{"formula": "amorphous ternary oxide containing indium and zinc in a mole ratio of 5 to 1", "case": "Zn atom (neighbours O at 1.90, 1.97, 2.10 and 2.16 Å; nearest metal Zn at 2.74 Å; 2.33 Å from the defect) at an O vacancy (charge +2; the missing O was bonded to 2 In and 1 Zn; nearest metals Zn at 2.3 Å, In at 2.5 Å, In at 2.9 Å, Zn at 3.2 Å and In at 3.2 Å)", "xc": "LAK on r²SCAN geometries", "remark": "such values missed their lab check; a learned potential made the glass", "⁶⁷Zn quadrupolar coupling constant C_Q [MHz]": 41.3, "electric field gradient asymmetry parameter": 0.72}
{"formula": "HfS2 (hafnium(IV) sulfide)", "sg": "No. 164", "case": "1T, uniaxial stress, tensile along [0001], other stress components fully relaxed", "xc": "r²SCAN+rVV10", "remark": "this method missed its lab check", "ideal tensile strength (first maximum of the true stress) [GPa]": 1.49, "σ_ideal/E": 0.041}
{"formula": "amorphous oxide with a metal composition of In:Ga:Zn = 5:1:3", "case": "O atom (bonded to 4 Zn; 3.93 Å from the defect) at an O vacancy with one H 3.0 Å away (charge -1; as H on metal; the missing O was bonded to 1 Ga and 2 Zn; the metals nearest to the vacant site are Ga at 1.6 Å, Zn at 1.7 Å, Zn at 2.0 Å, Zn at 3.0 Å and Zn at 3.2 Å)", "xc": "LAK on r²SCAN geometries", "remark": "such values missed their lab check; a learned potential made the glass; it may ionize in a larger cell; metals trap two of the electrons, and in HSE06 such forms are almost never as stable as charge +1", "¹⁷O quadrupole coupling C_Q (eQV_zz/h) [MHz]": 2.99}
{"formula": "anatase TiO2 with 4 Zn for Ti and 8 Ta for Ti in 12 formula units", "case": "lowest arrangement found, stress-free, space group P-1, the ideal anatase cell's axes a ≤ b", "xc": "GGA-PBEsol", "remark": "not checked against measurements", "cell parameter a [angstrom]": 3.848, "lattice constant b [angstrom]": 3.872, "c lattice parameter [angstrom]": 10.319, "unit-cell volume per formula unit (V/Z) [Å^3]": 38.43, "largest cell-angle deviation Δθ_max from 90° [degrees]": 0.4}
{"formula": "clean (110) face of InAs", "case": "neutral N atom on As's site, 1.57 nm² slab cell", "xc": "r²SCAN+rVV10", "mean N–host bond length with N in the top atomic layer [angstrom]": 2.11, "average bond length between N in the second atomic layer and its host neighbors [angstrom]": 2.23, "⟨d(N–host)⟩ for N in atomic layer 3 [angstrom]": 2.25, "mean length of the N atom's bonds to the host in the fourth atomic layer [angstrom]": 2.24, "average bond length between a N atom in the sixth atomic layer and its host neighbors [angstrom]": 2.25}
{"formula": "the reaction H2* → 2 H* on Ir(211) precovered with 2.2 (Cp) per nm²", "case": "1.82 nm² cell", "xc": "harmonic transition-state theory on r²SCAN+rVV10//rev-vdW-DF2", "remark": "the same calculation in rev-vdW-DF2 missed its lab check on clean surfaces' barriers; it may split as it lands; the saddle is mainly another motion than the bond's breaking", "log10(kf/s⁻¹) at 200 °C": 11.5, "log10(kf/s⁻¹) at 300 °C": 11.6, "log10(kf/s⁻¹) at 400 °C": 11.6}
{"formula": "vacancy-compensated Er-doped Pca2₁ HfO2, Er on 6.25% of cation sites and vacancies on 1.56% of O sites", "case": "film orientation (111), biaxial strain 0%, one Hf30Er2O63 SQS, switching path: uniform, polar ↔ spacer layer swap", "xc": "r²SCAN+rVV10", "remark": "not checked against measurements", "polarization switching barrier [meV per formula unit]": 65.8, "ΔE between final and initial polarization states, E_final − E_initial, with dopants kept on their original sites [meV per formula unit]": 15.1, "half of the polarisation reversal 2P_s along the c-axis [μC/cm²]": 49.8, "spontaneous polarization along the film normal [μC/cm²]": 29.0}
{"formula": "perovskite-phase BaTiO3 with Ca occupying 1 of the Ba sites and Zr occupying 1 of the Ti sites in 8 formula units", "case": "single stress-free SQS cell, R3m", "xc": "HSE06 on r²SCAN+rVV10 geometries", "remark": "not checked against measurements", "calculated band-gap energy [eV]": 3.99}
{"formula": "interstitial Co atom located within the sheet of suspended monolayer InSe", "xc": "rev-vdW-DF2", "remark": "such values missed their lab check", "(0/-) defect level above the top of the valence band [eV]": 1.37, "(0/-) defect level below the bottom of the conduction band [eV]": 0.09, "ε(0/-1) − E_vac [eV]": -4.79}
{"formula": "amorphous In-Ga-Zn oxide (In:Ga:Zn = 10:1:1)", "case": "O atom (bonded to 3 In and 1 Zn at 1.99 to 2.49 Å), defect-free, quenched sample 7", "xc": "LAK on r²SCAN geometries", "remark": "such values missed their lab check; a learned potential made the glass", "¹⁷O quadrupole coupling C_Q (eQV_zz/h) [MHz]": 3.53}
{"formula": "gas-phase abstraction by OH from Ir(EtCp)(CO)2, giving Ir(cyclo[C(CHCH3)CHCHCHCH])(CO)2 and H2O", "xc": "ωB97M-V//ωB97X-D3(BJ)", "remark": "this method missed its lab check on activation energies", "activation enthalpy ΔH‡ at 298 K for the doublet pathway from isolated reactants [kJ/mol]": -15.1}
{"formula": "wurtzite aluminium nitride", "case": "N-site Se (Se_N), net magnetization 0 μB (q = +1), 1 μB (q = 0)", "xc": "DD-r²SCAN + one-dimensional multiphonon theory with HSE06 coupling", "remark": "from an extrapolated curve; near or past the s-wave limit, so it only shows fast capture; such values missed their lab check badly, and real capture can be far faster", "electron-capture cross section of the +1 charge state at room temperature, direct multiphonon process [cm²]": 9.3e-13}
{"formula": "a shorted capacitor of tetragonal (P4mm) PbZr0.5Ti0.5O3 (001) between Al(001) electrodes", "case": "16 cation planes thick, ending in (Zr,Ti)O2 below and PbO above, ordered alloy, fcc Al strained to fit the film, abrupt single-domain model", "xc": "RPBE on r²SCAN+rVV10 geometries", "remark": "not checked against measurements; an electrode reconstructed", "net energy change on reversing the polarization from down to up [J/m^2]": -1.20}
{"formula": "4H-SiC", "sg": "P63mc", "case": "Be on Si's site next to Be on Si's site, 4H polytype, charge -1, spin 1/2, on the hexagonal site of Si and the hexagonal site of Si, about C1 symmetry, nucleus: Be with 3 C at 1.73 to 1.89 Å, part of the defect, 2.17 Å from the atom with the most spin", "xc": "HSE", "⁹Be hyperfine tensor principal value of least absolute size [MHz]": 0.07, "middle in absolute value of the three ⁹Be principal hyperfine couplings [MHz]": 5.33, "⁹Be hyperfine eigenvalue with the largest magnitude [MHz]": 5.57}
{"formula": "clean m-ZrO2(-111)", "case": "C atom (bonded to 2 O and C, and to O of the surface) of intact adsorbed CF3COOH, at a coverage of 0.75/nm²", "xc": "r²SCAN on r²SCAN+rVV10 geometries", "remark": "at best metastable, as a reacted form is lower; a bond of the surface opens", "ground-state Bader charge of C [e]": 1.74, "Bader charge on C in the core-hole state, including the charge of the hole [e]": 0.55, "Bader electrons gained by the adsorbate upon core-hole creation (overestimates the charge transfer)": 0.73}
{"formula": "bare p(2×2)-reconstructed Si0.5Ge0.5(100) surface with buckled dimers", "case": "recoil ejection of Si from the surface, kick along the outward normal to the Si atom, which has 3 Si-Ge and 1 Si-Si bonds to the surface and lies 1.55 Å below the highest atom, 1.22 nm² cell at 0 K, one trajectory after a recoil of 9.686 eV", "xc": "r²SCAN molecular dynamics", "outward z-displacement of Si at time 61.34 fs [angstrom]": 3.56, "outward z-displacement of Si at time 75.01 fs [angstrom]": 4.03, "outward z-displacement of Si at time 94.04 fs [angstrom]": 4.56, "outward z-displacement of Si at time 116.33 fs [angstrom]": 5.06}
{"formula": "TiCl4* dissociation to TiCl3* and Cl* on N(CH3)2-precovered (3.7 nm⁻²), Si-terminated C54-TiSi2(111)", "case": "simulation cell of 1.36 nm² in the surface plane", "xc": "RPBE//rev-vdW-DF2", "remark": "the surface itself rearranges; the layer rearranges into a higher form than its reference, and a lower one may exist; it binds differently on the clean surface", "change in transition-state energy from the clean surface, with both energies relative to the gas [eV]": 2.03}
{"formula": "NbAl3", "sg": "I4/mmm", "case": "Ir on Nb's site, rich limits set by the pure elements or spontaneous vacancies, ignoring other compounds", "xc": "optB86b-vdW on r²SCAN geometries", "remark": "not checked against measurements", "heat of solution of bulk iridium at the Nb-rich limit [eV]": 0.50, "heat of solution of bulk iridium at the Al-rich limit [eV]": -1.18}
{"formula": "reconstructed clean monoclinic HfO2(001) in which each replaced O then gave way to 2 Br, at 2.8 per nm²", "case": "recoil ejection of HfBr2 from the surface, outward-normal kick to the whole HfBr2 group incl. shared ligands, 3 Hf-O and 2 Br-Hf bonds to the surface, Hf 2.47 Å below the highest atom, 1.06 nm² cell, 0 K, one trajectory, 11.77 eV recoil, departing fragment = kicked atoms plus ligands that stayed on them, minus any that broke away", "xc": "r²SCAN molecular dynamics", "remark": "may be off, as the trajectory didn't conserve energy well", "out-of-plane kinetic energy of the departing fragment at 20.04 fs [eV]": 10.17, "out-of-plane kinetic energy of the departing fragment at 44.04 fs [eV]": 7.16, "out-of-plane kinetic energy of the departing fragment at 71.04 fs [eV]": 4.71, "out-of-plane kinetic energy of the departing fragment at 104.04 fs [eV]": 3.19, "out-of-plane kinetic energy of the departing fragment at 146.04 fs [eV]": 1.86, "out-of-plane kinetic energy of the departing fragment at 203.04 fs [eV]": 0.89}
{"formula": "gas-phase ligand exchange NiH(tmeda)Cl + BH3 → NiH2(tmeda) + BH2Cl", "case": "tmeda: tetramethylethylenediamine", "xc": "PW6B95-D3(BJ)//ωB97X-D3(BJ)", "remark": "not checked against measurements; a ground state's spin is unsure", "enthalpy change from reactants to products at 298 K [kJ/mol]": 47.6}
{"formula": "amorphous oxide with a metal composition of In:Ga:Zn = 1:3:6", "case": "O atom (bonded to 2 Ga and 1 Zn; 3.93 Å from the defect) at an O vacancy (charge +2; the missing O was bonded to 1 Ga and 2 Zn; nearest metals Zn at 2.3 Å, Zn at 2.4 Å, Ga at 2.5 Å, Zn at 2.9 Å and Ga at 3.0 Å)", "xc": "r²SCAN", "remark": "such values missed their lab check; a learned potential made the glass", "¹⁷O quadrupole coupling C_Q (eQV_zz/h) [MHz]": 4.62, "electric field gradient asymmetry parameter": 0.74}
{"formula": "additional Br atom in a-WSi2", "case": "in one cell, at the highest saddle of the easiest endless path, with nearby atoms Si 2.40, W 2.48, Si 2.50, Si 2.57, Si 2.72 Å away", "xc": "r²SCAN", "remark": "a learned potential made the glass; no mode is imaginary here, as the unstable one also moves the host", "wavenumber of the lowest of three localised bromine modes in a rigid host [cm-1]": 123, "vibrational wavenumber of Br in the frozen host (intermediate of three modes) [cm-1]": 181, "highest of the three normal-mode frequencies of bromine in a rigid host [cm-1]": 232}
{"formula": "beta-Si3N4 (0001) (clean surface)", "case": "C atom (bonded to N and 3 C; C-N 1.48 Å, C-C 1.54 to 1.57 Å) of intact adsorbed W(NtBu)2(NMe2)2, at a coverage of 0.67/nm²", "xc": "r²SCAN ΔSCF on r²SCAN+rVV10 geometries", "remark": "its lab check passed, but had no case like this; the surface is metastable, as it has a lower form; partly dissociated, with a bond stretched by over 18%", "C 1s binding energy (referenced to the vacuum level of the adsorbate-free surface, calibrated to one measured line) [eV]": 292.48}
{"formula": "free-standing 2H-MoTe2 monolayer with an Mn interstitial inside the layer", "xc": "rev-vdW-DF2", "remark": "not checked against measurements", "neutral defect formation energy (α-manganese reference) [eV]": 1.14}